## ruthenium (#194), ordered alloy with Zr substituting for 1 of 16 Ru atoms, neutral Ru15Zr cell of symmetry P-6m2, in tension along [0001], other stresses relaxed
DFT (r2SCAN) results
remark: run without spin, though a magnetic state lies lower at the highest stress
separation of the neighboring ruthenium atoms pulled apart most under tensile loading to 0% strain: 2.670 Å
separation of the neighboring ruthenium atoms pulled apart most under tensile loading to 1% strain: 2.687 Å
separation of the neighboring ruthenium atoms pulled apart most under tensile loading to 2.5% strain: 2.713 Å
separation of the neighboring ruthenium atoms pulled apart most under tensile loading to 5% strain: 2.759 Å
separation of the neighboring ruthenium atoms pulled apart most under tensile loading to 7.5% strain: 2.823 Å
separation of the neighboring ruthenium atoms pulled apart most under tensile loading to 8.8% strain: 2.871 Å